Relaxed structures from a DFT study of interstitial H near the interface of HfSiO4 on Si(001)

They can include metastable forms and reference structures, such as a clean host or a free molecule. Learned potentials proposed many of the starting structures, and made any amorphous part.

A periodic cell (H5Hf19O88Si123, charge -1), relaxed in r2SCAN:
235
Lattice="10.8885 0 0 0 10.8885 0 -1.2979 0.0441 32.6726" pbc="T T T"
O 3.548 6.834 0.033
O 1.096 3.913 0.115
O 9.255 1.513 0.183
H 8.054 5.501 0.212
Si 0.192 5.248 0.441
Si 4.793 5.805 0.439
Si 5.615 10.283 0.482
Si 8.041 2.548 0.566
Si 10.349 0.412 0.714
Si 2.523 7.938 0.739
Si 7.397 8.673 0.652
Si 2.204 2.888 0.786
Si 8.889 4.646 1.175
Si 6.487 1.274 1.793
Si 6.382 6.923 1.824
Si 3.806 4.168 1.892
Si 3.807 9.561 1.863
Si 9.178 9.602 1.873
Si 0.983 1.46 2.137
Si 1.076 6.718 2.066
Si 5.165 2.709 3.149
Si 7.838 5.537 3.083
Si 2.435 0.018 3.239
Si 10.449 2.959 3.215
Si 10.545 8.19 3.216
Si 7.866 0.055 3.302
Si 5.071 8.193 3.3
Si 2.471 5.422 3.403
Si 6.565 4.088 4.491
Si 3.796 1.393 4.581
Si 9.272 1.454 4.593
Si 9.188 6.816 4.558
Si 1.07 9.526 4.579
Si 6.496 9.547 4.622
Si 1.038 4.047 4.661
Si 3.799 6.826 4.704
Si 10.598 0.029 5.926
Si 7.881 2.758 5.942
Si 5.215 5.429 5.938
Si 10.582 5.478 5.944
Si 5.144 0.035 5.963
Si 2.438 2.722 5.985
Si 2.407 8.193 5.997
Si 7.86 8.168 5.96
Si 1.071 1.355 7.334
Si 6.518 1.401 7.303
Si 3.822 4.093 7.302
Si 9.23 4.119 7.323
Si 1.038 6.828 7.324
Si 6.524 6.801 7.343
Si 9.246 9.545 7.288
Si 3.781 9.564 7.339
Si 7.878 0.014 8.639
Si 2.439 5.464 8.637
Si 2.425 0.019 8.717
Si -0.293 2.742 8.676
Si 5.172 2.752 8.673
Si 7.886 5.458 8.717
Si -0.304 8.195 8.674
Si 5.146 8.18 8.686
Si 3.822 1.399 10.032
Si 9.211 1.37 10.022
Si 1.1 4.109 10.017
Si 3.766 6.814 10.04
Si 6.537 9.547 10.031
Si 6.509 4.092 10.07
Si 9.246 6.845 10.053
Si 1.058 9.523 10.057
Si 5.181 0.034 11.383
Si 7.848 2.698 11.419
Si 2.488 2.778 11.383
Si -0.256 5.483 11.372
Si 5.136 5.471 11.407
Si 2.416 8.163 11.43
Si 7.881 8.188 11.423
Si -0.323 10.893 11.375
Si 1.099 1.376 12.629
Si 9.245 4.111 12.664
Si 3.827 9.554 12.718
Si 6.485 1.352 12.846
Si 3.825 4.12 12.826
Si 1.065 6.802 12.825
Si 6.489 6.829 12.767
Si 9.227 9.557 12.801
Si -0.231 2.752 13.929
Si 2.437 0.038 14.003
Si 7.851 5.398 14.043
Si 5.164 8.244 14.143
Si 5.149 2.743 14.24
Si 2.465 5.473 14.205
Si -0.325 8.173 14.166
Si 7.846 10.863 14.213
Si 9.317 1.447 15.297
Si 1.052 4.033 15.42
Si 9.085 6.82 15.434
Si 1.149 9.565 15.406
Si 3.663 1.376 15.506
Si 6.6 4.072 15.577
Si 3.853 6.869 15.552
Si 6.519 9.493 15.688
Si -0.13 0.195 16.613
Si -0.502 5.298 16.584
Si 5.621 5.873 16.716
Si 8.356 2.966 16.794
Si 2.734 8.524 16.823
Si 4.894 10.787 16.825
Si 2.013 2.443 16.888
Si 7.318 7.541 16.888
O 9.358 4.201 17.256
O 0.897 1.275 17.387
O 3.846 9.637 17.534
H 9.979 10.336 17.628
O 0.321 6.175 17.677
O 5.353 0.819 18.111
O 8.2 2.04 18.101
H 5.25 5.52 18.109
O 2.069 8.205 18.288
O 2.38 2.981 18.372
O 7.623 7.532 18.504
Hf 0.577 7.161 19.314
O 3.145 0.638 19.62
Si 4.777 0.995 19.607
O -0.317 0.445 19.836
O 9.908 8.557 19.771
Hf 3.19 9.409 19.887
Hf 8.834 1.716 19.954
Hf 1.51 2.09 19.972
O 9.805 5.879 20.007
O -0.122 3.257 20.143
O 4.149 7.725 20.087
O 5.084 2.441 20.235
O 7.508 0.378 20.294
O 4.328 5.038 20.259
O 1.94 6.245 20.327
O 1.266 9.211 20.346
O 8.316 3.632 20.448
Hf 8.232 7.281 20.366
Si -0.235 9.837 20.508
O 5.198 10.532 20.469
Si 9.706 4.382 20.72
Si 3.511 6.364 20.738
Si 4.233 3.61 21.015
O 2.69 3.163 21.09
O 7.592 8.981 21.269
Si 6.618 10.358 21.438
O 7.035 6.221 21.655
O 1.382 0.941 21.882
O 3.17 9.76 22.05
O 9.335 1.656 22.1
O -0.634 9.897 22.068
O 9.953 4.725 22.295
O 3.618 6.57 22.317
O 9.287 7.354 22.343
O 4.894 3.869 22.507
O 6.916 0.567 22.645
O 5.733 9.244 22.607
Si 2.666 0.295 22.711
O 3.828 1.359 22.913
Si 8.024 1.664 23.118
Si 9.651 6.03 23.22
Hf 7.338 7.995 23.193
Hf -0.18 0.385 23.316
Hf 6.541 5.027 23.338
Hf 4.127 8.192 23.328
O 7.348 3.109 23.366
O 5.73 6.964 23.902
O 2.078 7.992 24.014
O 8.241 5.894 24.054
O 1.854 10.896 24.099
Hf 4.561 2.677 24.217
O 0.033 6.189 24.179
O 8.908 0.986 24.345
O 7.845 9.129 24.655
Si 1.337 6.819 24.875
O -0.231 10.007 24.946
O 5.668 1.275 24.99
O 5.61 4.382 25.154
O 2.428 5.655 25.19
O 3.979 9.204 25.168
O 2.988 3.107 25.33
Hf 1.763 9.426 25.728
Hf 8.87 10.308 25.793
Si 2.51 4.392 26.203
O 0.967 7.675 26.198
Si 5.909 1.088 26.558
Si 4.528 9.265 26.701
O 7.45 0.678 26.888
O -1.037 1.167 26.93
O 1.05 4.284 26.926
O 5.663 8.169 27.068
O 5.059 10.73 27.083
O 5.59 2.496 27.239
Hf 5.691 4.425 27.228
O 1.241 10.669 27.177
O 3.574 4.634 27.427
O 8.986 9.167 27.403
O 3.155 9.095 27.521
Si 0.232 0.784 27.806
O 7.609 4.706 27.751
O 1.137 2.03 28.396
Hf 8.432 1.08 28.644
Si 5.806 7.667 28.632
O 5.173 6.169 28.657
Hf 0.588 4.109 28.78
O 9.564 3.181 28.881
Si 8.488 8.886 28.911
Si 8.632 4.568 29.003
O 7.392 7.678 29
O 3.538 0.87 29.072
O -0.941 5.585 29.069
O -0.56 0.283 29.159
O 5.226 3.817 29.459
O 7.857 10.265 29.461
Si 2.308 1.719 29.59
O 7.119 2.051 29.632
O 1.626 5.741 29.599
O 4.924 8.607 29.584
Hf 3.664 5.074 29.707
Hf 3.362 9.811 29.706
O -1.072 8.515 29.824
O 2.397 3.333 29.899
O 1.631 8.809 29.951
O 7.693 4.469 30.337
Si 6.491 3.332 30.356
Hf 0.22 7.054 30.411
O 1.575 0.697 30.621
Hf 0.186 10.136 30.775
O 3.957 5.409 31.588
O 3.848 10.291 31.587
O -0.861 6.108 31.705
O 5.974 2.967 31.823
H 6.494 8.312 31.947
O -1.06 10.871 32.042
O 0.382 8.473 32.075
H 1.596 2.241 32.348

A periodic cell (H5Hf19O88Si123, charge +1), relaxed in r2SCAN:
235
Lattice="10.8885 0 0 0 10.8885 0 -1.2979 0.0441 32.6726" pbc="T T T"
O 1.233 3.947 0.036
O 3.666 6.789 -0.002
O 9.237 1.466 0.105
Si 0.278 5.232 0.438
Si 5.637 10.248 0.42
Si 4.818 5.764 0.58
Si 7.444 8.656 0.606
Si 10.332 0.368 0.666
Si 8.118 2.535 0.654
Si 2.293 2.894 0.742
Si 2.609 7.903 0.692
Si 6.484 1.25 1.747
Si 9.359 4.202 1.739
Si 6.487 6.893 1.824
Si 3.866 9.526 1.836
Si 9.193 9.583 1.87
Si 1.045 1.414 2.02
Si 3.817 4.138 1.974
Si 1.14 6.731 2.037
Si 7.915 5.494 3.105
Si 5.209 2.682 3.168
Si 10.584 8.186 3.196
Si 2.475 10.884 3.207
Si 7.862 0.039 3.27
Si 10.6 2.849 3.287
Si 5.134 8.165 3.292
Si 2.495 5.448 3.421
Si 6.578 4.094 4.506
Si 3.811 1.379 4.573
Si 9.234 1.433 4.596
Si 9.219 6.836 4.56
Si 1.094 9.533 4.56
Si 6.513 9.549 4.622
Si 1.079 4.104 4.701
Si 3.834 6.842 4.71
Si 10.625 0.04 5.91
Si 5.23 5.437 5.947
Si 5.152 0.03 5.963
Si 2.456 2.713 5.983
Si 7.892 2.776 5.957
Si 10.582 5.5 5.968
Si 2.432 8.212 5.99
Si 7.881 8.181 5.959
Si 1.083 1.363 7.336
Si 6.526 1.402 7.3
Si 3.832 4.101 7.299
Si 9.245 4.125 7.339
Si 1.063 6.847 7.323
Si 6.545 6.812 7.344
Si 3.797 9.57 7.348
Si 9.263 9.564 7.279
Si 7.892 0.026 8.637
Si 2.453 5.474 8.638
Si 2.439 0.027 8.72
Si -0.276 2.749 8.684
Si 5.182 2.757 8.669
Si 7.899 5.469 8.723
Si -0.284 8.214 8.667
Si 5.164 8.186 8.689
Si 3.833 1.41 10.033
Si 9.222 1.381 10.024
Si 1.114 4.122 10.02
Si 3.78 6.824 10.04
Si 9.262 6.862 10.047
Si 6.551 9.559 10.031
Si 6.516 4.103 10.067
Si 1.07 9.537 10.059
Si -0.312 0.016 11.375
Si 5.194 0.046 11.382
Si 7.856 2.711 11.416
Si 2.501 2.791 11.383
Si -0.244 5.498 11.369
Si 5.147 5.48 11.406
Si 2.428 8.175 11.427
Si 7.895 8.201 11.42
Si 1.109 1.39 12.627
Si 9.254 4.126 12.659
Si 3.837 9.567 12.714
Si 6.496 1.366 12.845
Si 3.836 4.132 12.826
Si 1.077 6.816 12.823
Si 6.501 6.842 12.761
Si 9.238 9.57 12.8
Si -0.224 2.766 13.926
Si 2.446 0.052 14
Si 7.86 5.412 14.038
Si 5.174 8.257 14.136
Si 5.159 2.756 14.238
Si 2.474 5.486 14.202
Si -0.314 8.187 14.164
Si 7.858 10.878 14.21
Si 9.326 1.463 15.297
Si 1.058 4.049 15.415
Si 9.094 6.835 15.427
Si 1.157 9.581 15.403
Si 3.671 1.391 15.502
Si 3.864 6.882 15.546
Si 6.609 4.088 15.571
Si 6.526 9.509 15.679
Si -0.119 0.212 16.614
Si -0.495 5.314 16.58
Si 5.631 5.888 16.712
Si 8.361 2.984 16.791
Si 2.743 8.536 16.815
Si 4.901 10.801 16.82
Si 2.02 2.462 16.884
Si 7.325 7.56 16.875
O 9.365 4.217 17.252
O 0.907 1.292 17.391
O 3.853 9.651 17.528
H 9.99 10.349 17.628
O 0.327 6.193 17.67
O 5.358 0.831 18.106
O 8.198 2.063 18.1
H 5.262 5.537 18.105
O 2.081 8.217 18.282
O 2.383 3.006 18.365
O 7.63 7.562 18.492
Hf 0.577 7.185 19.303
O 3.143 0.656 19.613
Si 4.775 1.013 19.598
O -0.326 0.476 19.838
O 9.907 8.584 19.767
Hf 3.189 9.427 19.865
Hf 8.825 1.749 19.952
Hf 1.501 2.105 19.951
O 9.803 5.906 20.001
O -0.132 3.274 20.133
O 4.147 7.748 20.103
O 5.08 2.462 20.22
O 4.311 5.063 20.236
O 7.5 0.411 20.305
O 1.927 6.272 20.333
Hf 8.244 7.319 20.345
O 1.264 9.244 20.328
O 8.31 3.661 20.459
Si -0.236 9.865 20.501
O 5.191 10.551 20.467
Si 9.707 4.408 20.712
Si 3.5 6.384 20.735
Si 4.219 3.632 20.982
O 2.684 3.171 21.081
O 7.594 9.007 21.269
Si 6.61 10.379 21.433
O 7.038 6.245 21.637
O 1.373 0.962 21.884
O 3.157 9.765 22.049
O 9.318 1.68 22.117
O -0.635 9.92 22.066
O 9.962 4.748 22.288
O 3.612 6.573 22.319
O 9.287 7.377 22.353
O 4.886 3.897 22.475
O 5.729 9.254 22.601
Si 2.65 0.298 22.703
O 6.896 0.576 22.658
O 3.828 1.347 22.921
Si 7.998 1.679 23.123
Si 9.655 6.045 23.218
Hf 7.341 8.021 23.187
Hf -0.198 0.417 23.302
Hf 6.545 5.069 23.266
Hf 4.121 8.205 23.306
O 7.288 3.111 23.367
O 5.733 6.972 23.885
O 8.237 5.896 24.04
O 2.071 7.997 24.025
O 1.837 10.908 24.095
Hf 4.598 2.68 24.152
O 0.033 6.184 24.194
O 8.882 1.009 24.359
O 7.824 9.143 24.673
Si 1.331 6.826 24.886
O 5.698 1.34 25.032
O -0.246 10.037 24.956
O 5.626 4.412 25.148
O 2.435 5.673 25.232
O 3.966 9.231 25.155
O 3.049 3.121 25.321
Hf 1.727 9.445 25.703
Hf 8.848 10.333 25.788
Si 2.524 4.377 26.187
O 0.956 7.69 26.205
Si 5.907 1.127 26.595
Si 4.527 9.297 26.675
O 7.433 0.684 26.946
O 1.082 4.251 26.939
O -1.067 1.18 26.967
Hf 5.763 4.449 27.129
O 5.67 8.21 27.059
O 5.032 10.768 27.08
O 1.213 10.635 27.217
O 5.648 2.532 27.334
O 8.982 9.193 27.413
O 3.588 4.597 27.456
O 3.174 9.096 27.527
O 7.66 4.73 27.693
Si 0.201 0.764 27.82
O 1.116 2.007 28.413
O 5.211 6.131 28.576
Si 5.811 7.654 28.596
Hf 8.404 1.082 28.692
Hf 0.593 4.078 28.779
O 9.567 3.211 28.883
Si 8.475 8.892 28.905
Si 8.663 4.614 28.955
O -0.9 5.615 29.034
O 7.39 7.67 28.987
O 3.527 0.834 29.069
O -0.591 0.285 29.188
Hf 3.661 5.032 29.53
O 7.828 10.258 29.481
Si 2.303 1.686 29.583
O 5.229 3.834 29.637
O 1.662 5.718 29.639
O 4.89 8.498 29.601
Hf 3.356 9.753 29.641
O 7.174 2.069 29.823
O -1.089 8.507 29.828
O 2.427 3.314 29.857
O 1.613 8.781 29.901
O 7.73 4.575 30.294
Si 6.579 3.412 30.43
Hf 0.185 7.031 30.377
O 1.558 0.701 30.639
Hf 0.203 10.11 30.751
O 3.85 10.248 31.542
O 4.073 5.181 31.721
O -0.93 6.1 31.698
H 4.782 4.511 31.894
H 6.571 8.269 31.918
O 6.115 3.304 31.987
O 0.445 8.41 32.042
O -1.068 10.782 32.029
H 1.755 2.266 32.34

A periodic cell (H5Hf19O88Si123, charge +1), relaxed in r2SCAN:
235
Lattice="10.8885 0 0 0 10.8885 0 -1.2979 0.0441 32.6726" pbc="T T T"
O 9.251 1.409 0.131
O 1.227 3.951 0.095
O 3.485 6.57 0.252
Si 0.232 5.219 0.45
Si 5.641 10.274 0.422
Si 8.109 2.494 0.602
Si 10.36 0.333 0.68
Si 2.524 7.849 0.731
Si 7.464 8.69 0.68
Si 2.291 2.899 0.757
Si 9.326 4.165 1.718
Si 6.489 1.244 1.758
Si 6.467 6.873 1.813
Si 3.842 9.499 1.803
Si 9.207 9.606 1.925
Si 1.048 1.401 2.046
Si 1.034 6.735 2.074
Si 3.608 3.944 2.317
Si 7.897 5.475 3.084
Si 5.262 2.654 3.233
Si 2.477 10.86 3.203
Si 7.856 0.054 3.299
Si 10.586 2.847 3.28
Si 5.128 8.164 3.265
Si 10.539 8.193 3.261
Si 2.435 5.532 3.488
Si 6.586 4.115 4.547
Si 3.772 1.355 4.607
Si 9.23 1.441 4.619
Si 9.169 6.824 4.581
Si 1.085 9.537 4.586
Si 6.495 9.545 4.621
Si 1.037 4.085 4.734
Si 3.844 6.881 4.741
Si 10.616 0.047 5.93
Si 5.155 0.026 5.984
Si 2.439 2.714 6.006
Si 7.896 2.785 5.984
Si 5.215 5.446 5.97
Si 10.554 5.512 5.989
Si 2.425 8.229 6.019
Si 7.849 8.18 5.976
Si 6.522 1.405 7.316
Si 3.821 4.103 7.316
Si 1.053 6.851 7.336
Si 9.248 9.561 7.286
Si 1.065 1.365 7.363
Si 9.238 4.127 7.371
Si 6.526 6.82 7.371
Si 3.784 9.582 7.376
Si 7.884 0.024 8.65
Si 2.429 0.036 8.743
Si -0.285 2.753 8.71
Si 5.172 2.757 8.681
Si 2.438 5.475 8.651
Si 7.887 5.476 8.742
Si -0.296 8.217 8.678
Si 5.15 8.194 8.713
Si 9.21 1.38 10.038
Si 1.105 4.126 10.039
Si 6.543 9.563 10.047
Si 3.825 1.416 10.05
Si 6.506 4.103 10.079
Si 3.763 6.827 10.053
Si 9.253 6.867 10.061
Si 1.057 9.538 10.071
Si -0.323 0.017 11.387
Si 5.184 0.049 11.395
Si 7.845 2.71 11.428
Si 2.493 2.795 11.398
Si -0.255 5.501 11.382
Si 5.137 5.484 11.414
Si 2.414 8.176 11.44
Si 7.885 8.204 11.433
Si 1.1 1.39 12.635
Si 9.243 4.126 12.667
Si 3.827 9.566 12.723
Si 3.827 4.134 12.837
Si 1.065 6.816 12.835
Si 6.491 6.842 12.77
Si 9.229 9.571 12.81
Si 6.485 1.367 12.856
Si -0.233 2.767 13.931
Si 2.437 0.052 14.006
Si 7.849 5.41 14.046
Si 5.164 8.255 14.143
Si 5.15 2.758 14.247
Si 2.465 5.487 14.21
Si -0.325 8.186 14.172
Si 7.847 10.877 14.216
Si 9.315 1.462 15.298
Si 1.05 4.046 15.42
Si 9.083 6.832 15.432
Si 1.147 9.577 15.405
Si 3.663 1.389 15.505
Si 6.6 4.086 15.581
Si 3.853 6.881 15.552
Si 6.519 9.505 15.682
Si -0.133 0.206 16.612
Si -0.502 5.314 16.585
Si 5.62 5.887 16.717
Si 8.355 2.98 16.798
Si 2.732 8.536 16.821
Si 4.894 10.797 16.819
Si 2.01 2.455 16.887
Si 7.316 7.556 16.881
O 9.357 4.216 17.251
O 0.896 1.286 17.375
O 3.848 9.646 17.513
H 9.974 10.344 17.623
O 0.324 6.199 17.663
O 5.356 0.822 18.101
O 8.197 2.05 18.096
H 5.249 5.534 18.109
O 2.065 8.22 18.28
O 2.377 2.996 18.365
O 7.623 7.554 18.49
Hf 0.571 7.179 19.311
O 3.14 0.646 19.604
Si 4.773 1.003 19.596
O -0.326 0.461 19.831
O 9.899 8.576 19.763
Hf 3.184 9.421 19.89
Hf 8.826 1.733 19.955
Hf 1.503 2.1 19.968
O 9.802 5.894 19.993
O -0.129 3.266 20.131
O 4.147 7.737 20.07
O 5.079 2.454 20.209
O 4.317 5.051 20.224
O 7.496 0.397 20.296
O 1.933 6.262 20.319
O 1.256 9.222 20.336
O 8.31 3.649 20.446
Hf 8.234 7.302 20.352
Si -0.243 9.853 20.502
O 5.189 10.541 20.464
Si 9.705 4.397 20.708
Si 3.508 6.376 20.718
Si 4.226 3.625 20.982
O 2.688 3.171 21.08
O 7.588 8.995 21.264
Si 6.609 10.367 21.432
O 7.03 6.235 21.633
O 1.379 0.951 21.875
O 3.157 9.754 22.041
O 9.323 1.669 22.104
O -0.639 9.914 22.065
O 9.956 4.739 22.283
O 3.623 6.573 22.299
O 9.282 7.366 22.335
O 4.895 3.883 22.469
O 5.725 9.246 22.599
Si 2.66 0.293 22.698
O 6.907 0.564 22.65
O 3.843 1.337 22.889
Si 8.008 1.668 23.118
Si 9.649 6.04 23.209
Hf 7.337 8.008 23.186
Hf -0.188 0.405 23.304
Hf 6.54 5.048 23.282
Hf 4.124 8.19 23.314
O 7.304 3.101 23.359
O 5.729 6.964 23.888
O 8.233 5.897 24.033
O 2.072 7.994 24.004
O 1.848 10.905 24.089
Hf 4.603 2.66 24.153
O 0.022 6.196 24.181
O 8.897 1 24.35
O 7.833 9.135 24.658
Si 1.336 6.817 24.863
O -0.235 10.022 24.944
O 5.692 1.286 25.003
O 5.623 4.387 25.125
O 2.429 5.649 25.169
O 3.962 9.219 25.158
O 3.031 3.097 25.275
Hf 1.74 9.431 25.701
Hf 8.859 10.319 25.78
Si 2.528 4.365 26.146
O 0.98 7.672 26.194
Si 5.909 1.097 26.57
Si 4.537 9.279 26.676
O 7.437 0.657 26.925
O 1.077 4.237 26.891
O -1.058 1.159 26.958
O 5.7 8.206 27.027
Hf 5.737 4.427 27.136
O 5.029 10.754 27.086
O 1.223 10.624 27.204
O 5.635 2.503 27.281
O 3.593 4.601 27.384
O 9.011 9.177 27.395
O 3.189 9.078 27.536
O 7.646 4.698 27.689
Si 0.213 0.752 27.814
O 1.114 2.001 28.404
O 5.219 6.135 28.533
Si 5.844 7.64 28.565
Hf 8.41 1.07 28.673
Hf 0.59 4.08 28.734
O 9.564 3.191 28.874
Si 8.5 8.876 28.885
Si 8.636 4.579 28.958
O -0.937 5.596 29.044
O 7.426 7.647 28.956
O 3.494 0.841 29.074
O -0.573 0.264 29.185
O 5.231 3.793 29.53
O 7.855 10.238 29.47
Si 2.28 1.702 29.603
Hf 3.677 5.036 29.553
O 1.603 5.721 29.585
O 4.971 8.547 29.561
Hf 3.418 9.767 29.631
O 7.165 2.054 29.768
O -1.057 8.494 29.805
O 2.393 3.326 29.868
O 1.674 8.827 29.934
O 7.704 4.539 30.296
Si 6.533 3.384 30.398
Hf 0.147 6.973 30.37
O 1.526 0.754 30.689
Hf 0.238 10.097 30.737
O 4.051 5.591 31.384
O 3.923 10.364 31.535
O -0.982 6.072 31.713
O 6.115 3.181 31.944
H 3.993 7.994 31.951
O 0.452 8.346 32.028
H 6.594 8.304 31.991
O -1.022 10.716 32.078
H 1.839 2.337 32.388
Si 3.798 6.661 32.562

A periodic cell (H5Hf19O88Si123, charge +1), relaxed in r2SCAN:
235
Lattice="10.8885 0 0 0 10.8885 0 -1.2979 0.0441 32.6726" pbc="T T T"
H 8.072 5.488 0.144
O 3.596 6.828 0.058
O 9.284 1.508 0.228
O 1.081 3.901 0.198
Si 0.222 5.277 0.419
Si 4.835 5.791 0.407
Si 5.634 10.259 0.43
Si 8.052 2.533 0.545
Si 7.42 8.646 0.629
Si 10.342 0.357 0.698
Si 2.548 7.935 0.701
Si 2.248 2.908 0.784
Si 8.889 4.677 1.101
Si 6.484 1.259 1.759
Si 6.406 6.909 1.841
Si 3.849 9.528 1.838
Si 3.854 4.165 1.883
Si 9.186 9.566 1.872
Si 1.097 6.742 2.046
Si 1.08 1.357 2.058
Si 5.187 2.695 3.14
Si 7.878 5.522 3.1
Si 10.562 8.183 3.218
Si 7.833 0.005 3.259
Si 5.088 8.174 3.308
Si 2.511 10.838 3.266
Si 2.519 5.45 3.355
Si -0.072 2.532 3.635
Si 6.564 4.087 4.487
Si 3.816 1.393 4.578
Si 9.195 6.833 4.565
Si 1.077 9.514 4.582
Si 6.483 9.54 4.634
Si 9.14 1.366 4.675
Si 1.1 4.17 4.719
Si 3.804 6.832 4.715
Si 5.221 5.433 5.94
Si 5.143 0.034 5.979
Si 2.456 2.694 6.002
Si 7.847 2.787 5.99
Si 10.552 5.511 5.989
Si 2.411 8.192 6.013
Si 7.852 8.168 5.968
Si 10.632 10.893 5.961
Si 6.499 1.4 7.329
Si 3.822 4.114 7.308
Si 1.04 6.844 7.348
Si 9.225 9.542 7.304
Si 1.065 1.367 7.357
Si 9.227 4.122 7.353
Si 6.519 6.806 7.354
Si 3.777 9.569 7.352
Si 2.424 0.02 8.736
Si 7.87 0.021 8.659
Si -0.299 2.748 8.702
Si 5.153 2.752 8.688
Si 2.434 5.471 8.655
Si 7.876 5.466 8.733
Si -0.306 8.206 8.692
Si 5.141 8.184 8.699
Si 9.203 1.375 10.038
Si 1.096 4.117 10.033
Si 6.527 9.551 10.044
Si 3.811 1.406 10.05
Si 6.495 4.102 10.079
Si 3.761 6.824 10.052
Si 9.235 6.853 10.065
Si 1.049 9.533 10.073
Si 5.173 0.039 11.396
Si 7.834 2.704 11.426
Si 2.48 2.785 11.4
Si -0.264 5.491 11.381
Si 5.127 5.478 11.419
Si 2.408 8.169 11.441
Si 7.871 8.194 11.435
Si -0.331 10.9 11.39
Si 1.09 1.383 12.64
Si 9.233 4.119 12.668
Si 3.817 9.56 12.727
Si 3.817 4.128 12.837
Si 1.056 6.808 12.833
Si 6.48 6.836 12.776
Si 9.218 9.563 12.809
Si 6.476 1.359 12.854
Si -0.243 2.761 13.934
Si 2.428 0.045 14.011
Si 7.841 5.403 14.049
Si 5.155 8.249 14.15
Si 5.141 2.751 14.247
Si 2.455 5.479 14.213
Si -0.334 8.178 14.171
Si 7.837 10.869 14.217
Si 9.305 1.453 15.297
Si 1.042 4.039 15.422
Si 9.075 6.826 15.434
Si 1.138 9.567 15.406
Si 3.657 1.383 15.506
Si 6.591 4.078 15.582
Si 3.843 6.874 15.556
Si 6.511 9.498 15.687
Si -0.143 0.197 16.61
Si -0.508 5.308 16.588
Si 5.61 5.878 16.719
Si 8.348 2.972 16.8
Si 2.725 8.531 16.826
Si 4.888 10.793 16.824
Si 2.003 2.446 16.888
Si 7.309 7.546 16.887
O 9.348 4.21 17.249
O 0.89 1.277 17.365
O 3.841 9.642 17.513
H 9.964 10.338 17.624
O 0.319 6.192 17.664
O 5.351 0.821 18.104
O 8.193 2.041 18.096
H 5.237 5.522 18.11
O 2.057 8.217 18.283
O 2.372 2.985 18.364
O 7.62 7.54 18.494
Hf 0.572 7.167 19.316
O 3.142 0.642 19.61
Si 4.774 0.999 19.602
O -0.321 0.449 19.83
O 9.901 8.564 19.764
Hf 3.185 9.417 19.901
Hf 8.83 1.721 19.955
Hf 1.509 2.1 19.979
O 9.803 5.883 19.997
O -0.126 3.259 20.135
O 4.148 7.732 20.065
O 5.083 2.447 20.221
O 4.33 5.045 20.238
O 7.502 0.383 20.293
O 1.941 6.248 20.314
O 1.258 9.208 20.348
O 8.313 3.637 20.445
Hf 8.234 7.287 20.36
Si -0.242 9.841 20.503
O 5.192 10.535 20.465
Si 9.705 4.386 20.714
Si 3.514 6.37 20.719
Si 4.235 3.62 20.998
O 2.693 3.174 21.085
O 7.588 8.983 21.264
Si 6.614 10.359 21.433
O 7.035 6.225 21.648
O 1.382 0.948 21.875
O 3.165 9.759 22.047
O 9.329 1.663 22.1
O -0.64 9.907 22.065
O 9.955 4.729 22.288
O 3.622 6.579 22.299
O 9.287 7.357 22.337
O 4.898 3.88 22.489
O 6.912 0.561 22.646
O 5.728 9.24 22.602
Si 2.666 0.298 22.702
O 3.834 1.356 22.896
Si 8.014 1.662 23.115
Si 9.655 6.032 23.214
Hf 7.337 7.994 23.184
Hf -0.183 0.398 23.302
Hf 6.545 5.035 23.314
Hf 4.129 8.186 23.323
O 7.324 3.099 23.369
O 5.729 6.959 23.897
O 8.242 5.894 24.044
O 2.075 7.995 24.006
O 1.853 10.905 24.09
Hf 4.582 2.671 24.184
O 0.034 6.189 24.18
O 8.904 0.984 24.341
O 7.839 9.119 24.657
Si 1.341 6.817 24.868
O -0.225 10.01 24.94
O 5.667 1.267 24.988
O 5.619 4.385 25.148
O 2.443 5.661 25.184
O 3.967 9.205 25.174
O 3.019 3.108 25.314
Hf 1.747 9.431 25.698
Hf 8.867 10.304 25.77
Si 2.53 4.388 26.18
O 0.978 7.676 26.196
Si 5.912 1.086 26.552
Si 4.537 9.266 26.694
O 7.454 0.668 26.879
O -1.025 1.169 26.92
O 1.068 4.271 26.904
O 5.674 8.173 27.066
O 5.061 10.732 27.091
O 5.62 2.495 27.248
Hf 5.709 4.422 27.186
O 1.258 10.65 27.189
O 3.585 4.624 27.425
O 8.992 9.182 27.4
O 3.182 9.083 27.548
O 7.621 4.713 27.743
Si 0.244 0.779 27.788
O 1.147 2.023 28.388
Hf 8.44 1.073 28.618
O 5.188 6.161 28.645
Si 5.817 7.661 28.623
Hf 0.604 4.1 28.748
O 9.581 3.194 28.869
Si 8.486 8.893 28.898
Si 8.646 4.577 28.986
O 7.401 7.678 29.001
O -0.553 0.286 29.15
O 3.538 0.856 29.082
O -0.926 5.6 29.058
O 5.233 3.804 29.467
O 7.865 10.27 29.467
Si 2.31 1.714 29.587
O 7.151 2.045 29.645
O 1.644 5.741 29.578
O 4.938 8.585 29.6
Hf 3.368 9.78 29.635
Hf 3.684 5.064 29.663
O -1.072 8.518 29.815
O 2.403 3.33 29.894
O 1.62 8.799 29.919
Si 6.514 3.333 30.334
O 7.71 4.476 30.331
Hf 0.224 7.047 30.337
O 1.563 0.712 30.634
Hf 0.199 10.131 30.737
O 3.995 5.399 31.574
O 3.843 10.265 31.564
O -0.825 6.094 31.686
O 6.006 2.969 31.817
H 6.545 8.255 31.944
O 0.411 8.457 32.051
O -1.045 10.837 32.053
H 1.589 2.244 32.331
